Simulation summary

With HSE06 on r2SCAN+rVV10 geometries, we obtain for P42/nmc tetragonal HfO2, Nd on 6.25% of cation sites, compensating O vacancies on 1.56% of O sites (0% biaxial strain relative to the polar phase's (001) plane, lowest-energy orientation for this phase, one Hf30Nd2O63 SQS cell) (remark: the same calculation in r2SCAN+rVV10 missed its lab check; the tetragonal cell is distorted, and is tetragonal only on average) a total energy difference with respect to the Pca2_1 ferroelectric film of 60.4 meV per formula unit.
With r2SCAN, we obtain for N on S's site at the Zn core of the 30° Shockley partial in S1 Zn1 [F-43m, cubic] (Burgers vector 1/6⟨112⟩, line along ⟨110⟩, glide plane (111), core structure: glide set, unreconstructed, one defect per 15.2 Å of line) (remark: this method missed its lab check in Si; includes the potential of a charged line, which depends on the cell) a defect–dislocation binding energy for q = -1, positive for attraction of 0.86 eV.
With r2SCAN+rVV10, we obtain for a free-standing rutile (P42/mnm) TiO2(100) slab with 6 cation layers (2×2 lateral cell, per face 1 × 3 O taken out and 1 × 2 N put in their place, per 54 Å² cell) (remark: not checked against measurements) an in-plane surface stress τ in the direction of the 5.90 Å cell vector (positive in tension) of -0.11 N/m, a surface stress τ transverse to the 5.90 Å unit-cell edge (τ > 0 tensile) of -1.66 N/m and an absolute off-diagonal component of the surface stress tensor, with one axis along the 5.90 Å cell edge of 0.10 N/m.
With r2SCAN+rVV10 on rev-vdW-DF2 geometries, we obtain for an ordered monolayer of the sulfonic acid C8H18O3S (R-SO3H → RSO3* + H*, R = octyl, H* on a surface anion) on bare rutile SnO2(110) (areal density 4.66 nm⁻², 2-molecule supercell) (remark: not checked against measurements; sensitive to the slab's thickness; not every molecule is bonded to the surface) a reaction energy per molecule relative to the uncoated surface and gas-phase molecules (negative = favorable) of -2.97 eV.
Calculations on Ge (Fd-3m) with Mg on 1.56% of the Ge sites (6.8×10²⁰ cm⁻³) (periodic array of neutral dopants, at the undoped r2SCAN lattice) with r2SCAN yield a mean Δa/a0 (free cell) of 0.223 % and a dopant lattice expansion coefficient β = (Δa/a)/N of 3.26 Å^3.
With optB88-vdW//rev-vdW-DF2, we obtain for the surface reaction CH2C(C)CH* → CH2CC* + CH* on θ-phase CuAl2(101) (Al/Cu termination) (remark: not checked against measurements) a ΔE_rxn (species adsorbed separately) of 0.66 eV.
Calculations on a fluorine dopant on an oxygen site complexed with an aluminum dopant on a hafnium site in ferroelectric orthorhombic HfO2 (charge +1, spin 1/2, on the O site with 3 Hf at a mean 2.10 Å, about C1 symmetry, nucleus: Hf with 7 O at 2.01 to 2.55 Å, 2.55 Å from the atom with the most spin) with PBEsol on HSE06 geometries (remark: a lower, rearranged state exists; the electron may be partly the host's own; the isotropic part lacks core polarization) yield an isotropic hyperfine coupling constant of ¹⁷⁷Hf of -4.47 MHz and an axial part (A∥ − A_iso)/2 of the ¹⁷⁷Hf hyperfine tensor of 0.83 MHz.
Calculations on the gas-phase dissociative electron attachment e⁻ + ZrH(iPr)3 → ZrH(iPr)2 + iPr⁻ with B2GP-PLYP-D3(BJ)//ωB97X-D3(BJ) (remark: not checked against measurements) yield a thermochemical reaction threshold ΔE(0 K) of 3.16 eV.
With r2SCAN ΔSCF on r2SCAN+rVV10 geometries, we obtain for a surface Co atom (bonded to 9 Co, and to Cl of the adsorbate; 0.1 Å above the adsorbate-free surface's top heavy atom; one of 5 alike) beside the adsorbed product of the step AlCl3 → AlCl2* + Cl* on clean Co(0001) surface (coverage 1.19 × 10¹⁴ cm⁻²) (remark: its lab check passed, but had no case like this; its calibration, in a metal, may not carry over; the product may have lower forms; about the mean of a spin-split line) an EB(Co 2p3/2) (EF = 0, calibrated to one experimental line) of 778.28 eV.
With DD-r2SCAN + one-dimensional multiphonon theory with HSE06 coupling, we obtain for a silver dopant on a zinc site in zinc blende ZnSe [F-43m, cubic] (N↑ − N↓ equivalent to 1 μB at q = 0 and 0 μB at q = -1) (remark: from an extrapolated curve; such values missed their lab check badly, and real capture can be far faster) a direct multiphonon-emission cross section for valence-band hole capture at 300 K, q = -1 of 1.6e-16 cm².
With RPBE ΔSCF on r2SCAN+rVV10 geometries, we obtain for a Mo atom (in C6MoO5; bonded to 6 C) of reacted Mo(CO)6 (split into C6MoO5 (on Si and Ti) and O (on Si and Ti)) on bare C54-TiSi2(001) (coverage 0.64 per nm²) (remark: not checked against measurements; the thin slab distorts; the surface is metastable, as it has a lower form; other products may be lower; less sure for a transition metal in a compound) a Mo 3d5/2 core-level shift vs. Mo bonded to 6 C in gaseous molybdenum hexacarbonyl (adsorbate-free surface work function added) of -2.81 eV.
Calculations on N_O near the a-HfO2/a-In3GaZn2O8 interface (0.5 Å from interface 1 in a-In3GaZn2O8, coordinated by 1 Ga, 1 Hf and 1 Zn) with r2SCAN (remark: one site in one model; a metastable level in HSE06; the glass itself may hold the carrier; includes a wider rearrangement of the stack; not converged with the cell's size; the same calculation in HSE06 missed its lab check) yield an E(+3/+2) − EV, with EV of amorphous In3GaZn2O8 of 0.89 eV and an E(+2/+1) − EV, with EV of amorphous In3GaZn2O8 of 0.67 eV.
With binary-encounter-Bethe (BEB) theory on Hartree-Fock orbitals with an ωB97M-V threshold, we obtain for gaseous La(NH2)(NEtMe)2 (name: amidobis(ethylmethylamido)lanthanum) (remark: not checked against measurements) a total electron-impact ionization cross section at 8 eV of 0.211 Å², a total electron-impact ionization cross section at 10 eV of 1.07 Å², a total electron-impact ionization cross section at 12 eV of 2.36 Å², a total electron-impact ionization cross section at 15 eV of 5.09 Å², a total electron-impact ionization cross section at 20 eV of 11.1 Å² and a total electron-impact ionization cross section at 30 eV of 20.0 Å².
With DD-PBE0 on HSE06 geometries, we obtain for an yttrium dopant on a zirconium site complexed with a niobium dopant on a zirconium site in monoclinic ZrO2 (charge -1, spin 1/2, about C1 symmetry, nucleus: Y with 7 O at 2.18 to 2.37 Å, part of the defect, 3.33 Å from the atom with the most spin) (remark: hardly checked against measurements for such a metal; the isotropic part lacks core polarization) a ⁸⁹Y Fermi contact coupling a_iso of -1.59 MHz and an A_dip(⁸⁹Y) (A∥ = A_iso + 2A_dip) of -0.17 MHz.
With rev-vdW-DF2, we obtain for bilayer WSSe along the AbA BcB → AbA CaC sliding path (bottom layer S-W-Se, top layer Se-W-S, read upward) (anion sites in capitals, lowest plane first, at a biaxial strain of +2%) (remark: the same calculation in r2SCAN+rVV10 missed its lab check; sensitive to the choice of valence shells) a shear soliton width (Frenkel-Kontorova model) of 3.99 nm.
With r2SCAN, we obtain for the polar Pca2₁ phase of ZrO2 with 6.25 cat.% Y and 3.12 cat.% W (fully relaxed (zero stress), one Zr29Y2WO64 SQS realization, single ferroelectric domain, Voigt axes 1 ∥ long lattice vector and 3 ∥ P counted from fluorite) (remark: not checked against measurements) a piezoelectric strain coefficient d33 of -2.2 pm/V, a piezoelectric strain coefficient d31 of -5.7 pm/V, a piezoelectric strain coefficient d32 of -3.0 pm/V, a piezoelectric strain coefficient d15 of -4.5 pm/V, a piezoelectric strain coefficient d24 of 8.6 pm/V and an effective d33,f of a film clamped by its substrate, along c of -4.57 pm/V.
With r2SCAN+rVV10//rev-vdW-DF2, we obtain for the reaction SiClOC(CH3)(CHC(CH3)(O))* → SiOC(CH3)(CHC(CH3)(O))* + Cl* on Co/Si-terminated CoSi2(110) (remark: the same calculation in rev-vdW-DF2 missed its lab check) an Ea from the adsorbed reactant of 0.73 eV.
Calculations on the reaction HfCp2Cl2* + SiH3* → HfCp2Cl* + SiH3Cl* on Si-terminated HfSi(210) (axes b < c < a) with rev-vdW-DF2 (remark: this method puts whole depositions too far uphill) yield a ΔE_rxn (species adsorbed separately) of 0.46 eV.
With r2SCAN, we obtain for an O atom (neighbours Ga at 1.92 Å (which has 4 O), Ga at 1.94 Å (4 O), In at 2.34 Å (5 O), In at 2.38 Å (6 O); 3.14 Å from the defect) at an O vacancy with two H 2.4 and 2.7 Å away (charge +1; as H2; the missing O was bonded to 1 In, 1 Ga and 1 Zn; the metals nearest to the vacant site are Ga at 2.0 Å, Zn at 2.0 Å, In at 2.9 Å, Ga at 3.1 Å and Ga at 3.2 Å) in amorphous In-Ga-Zn oxide (In:Ga:Zn = 1:2:1) (remark: a learned potential made the glass; this form is never the stable one in HSE06) a spin-up minus spin-down s-electron count in the atomic PAW sphere of 0.003 electrons and a p-orbital spin population in the atom's PAW sphere of 0.045 electrons.
With LAK on r2SCAN geometries, we obtain for an In atom (bonded to 4 O; 3.66 Å from the defect) at an O vacancy with one H 2.5 Å away (charge -1; as H on metal; the missing O was bonded to 1 In and 3 Zn; the metals nearest to the vacant site are In at 1.6 Å, Zn at 1.8 Å, Zn at 1.8 Å, Zn at 2.1 Å and In at 3.4 Å) in a-In-Zn-O (cation ratio In:Zn = 1:2) (remark: such values missed their lab check, which had only other elements; a learned potential made the glass; it may ionize in a larger cell; metals trap two of the electrons, and in HSE06 such forms are almost never as stable as charge +1) a ¹¹⁵In C_Q of -257 MHz.
Calculations on H at an interstitial site in a-InGaZnO4 (sample #2, 168 atoms) with HISS + transition-state theory with r2SCAN prefactors (remark: a learned potential made the glass; the activation energy is too high, to judge by measurements) yield a log₁₀(D / cm² s⁻¹) in charge state +1 at 100 °C of -16.8.
Calculations on the reactant complex of the gas-phase abstraction ScCp2Cl + CH3 → ScCp2 + CH3Cl (doublet state) with r2SCAN-D4//ωB97X-D3(BJ) (remark: not checked against measurements) yield an enthalpy relative to the separated reactants at 298 K of -20.0 kJ/mol.
Calculations on solid Fe(C11H19Si)2 (C11H19Si has SMILES CC(C)(C)[Si](C)(C)[c-]1cccc1) (molecular crystal, space group Pbcn, 4 formula units per primitive cell) with rev-vdW-DF2 yield an average length of the Fe–C bonds of 2.037 angstrom, a min. intermol. C-C dist. of 3.17 angstrom, a min. intermol. H-H dist. of 2.15 angstrom and a shortest intermolecular C···H distance of 2.84 angstrom.
Calculations on yttrium and phosphorus co-doped Hf0.5Zr0.5O2, antipolar orthorhombic phase (Pbca), at 3.12% and 3.12% of cation sites, respectively (stress-free, Hf15Zr15YPO64 SQS supercell, one configuration) with LDA (remark: not checked against measurements) yield a shortest pseudocubic lattice parameter of 4.973 angstrom, a second-longest pseudocubic lattice parameter of 5.040 angstrom and a largest of the three pseudocubic cell lengths of 5.211 angstrom.
Calculations on Ta GB diffusion in fcc Cu (along the Σ3(111)[1-10] STGB) with RPBE (remark: the same calculation in r2SCAN missed its lab check) yield a solute segregation energy from the preferred site in bulk copper (negative for binding) of -0.02 eV.
With PBEsol ΔSCF on r2SCAN geometries, we obtain for an yttrium dopant on a zirconium site complexed with a carbon dopant on an oxygen site in ordered Hf0.5Zr0.5O2 [Pc, monoclinic] (polar orthorhombic phase, Hf and Zr in alternate (001) planes, charge +1, on the O site with 2 Zr at 2.04 to 2.16 Å and 1 Hf at 2.13 Å, atom: Hf with 6 O at 2.01 to 2.27 Å and 1 C at 2.11 Å, 2.1 Å from the defect) (remark: such values missed their lab check, which had only other elements; the frozen core may make Hf's shifts 10 to 20% too large) a Hf 4f core-level shift relative to the perfect crystal of -0.55 eV.
With PBEsol, we obtain for the band of the bend of NH bonded to Al and Hf (mixed with the Al-N stretch of NH2 bonded to Al; the higher in wavenumber of 2 such; one mode per cell) at the reacting site after the step N-H* + N-Hf(NH2)3* → (N)2Hf(NH2)2* + NH3 (earlier: HfCl4 binds at N-H and loses Cl as HCl, then NH3 replaces the grafted group's Cl with NH2, releasing HCl (three times)) on AlN(10-10) with 1 ML NH2 atop surface Al and 1 ML H atop surface N (one per site) (simulation cell of 0.9 nm²) (remark: not checked against measurements; the product may have lower forms) an out-of-plane IR intensity per cell of 9.3 km/mol.
Calculations on the gas-phase dissociation GeMe3(dmp)⁺ (rearranged) → GeMe3 + dmp⁺ (rearranged) (dmp: 3-dimethylaminopropyl) with ωB97M-V//ωB97X-D3(BJ) (remark: not checked against measurements) yield a D(0 K) of 1.03 eV.
With r2SCAN, we obtain for an O atom (bonded to 2 In, 1 Ga and 1 Zn; 2.77 Å from the defect) at an O vacancy (charge 0; the missing O was bonded to 2 In, 1 Ga and 1 Zn; nearest metals Ga at 1.5 Å, In at 2.1 Å, In at 2.6 Å, Zn at 2.9 Å and Zn at 3.0 Å) in a-InGaZnO (In:Ga:Zn = 3:2:1) (remark: such values missed their lab check; a learned potential made the glass) a ¹⁷O quadrupolar coupling constant C_Q of -3.90 MHz and an asymmetry parameter η of the electric field gradient tensor of 0.39.
With HSE06, we obtain for a missing Si atom close to the Si3N4/Si(001) heterointerface (Si side of interface 1, depth 3.8 Å, site with 4 Si neighbors, EF = E_VBM of Si, Si reference) (remark: one site in one model; the defect moves or rebonds away from this site; includes a wider rearrangement of the stack; the carrier is trapped on other atoms nearby; not converged with the cell's size; not checked against measurements) an E_form(q = 0) of 2.99 eV.
Calculations on the AlI2 + NiCl2 → AlClI2 + NiCl reaction with all species adsorbed on Al-terminated NiAl(100) with harmonic transition-state theory on optB88-vdW//rev-vdW-DF2 (remark: the same calculation in rev-vdW-DF2 missed its lab check on barriers; a lower minimum than the products' lies just after the saddle) yield a log10 kb (s⁻¹ per site, unit coverages) at 300 °C of 8.3.
Calculations on an added Y atom in a-Si:H (H content 10 at.%) (defect charge +1, ensemble average over cells) with PBEsol on r2SCAN geometries (remark: not checked against measurements; a learned potential made the glass; a saddle is unconfirmed; the glass settles at the lowest site, which raises the barrier) yield an overall barrier to travel 10 Å from the most stable position of 1.85 eV.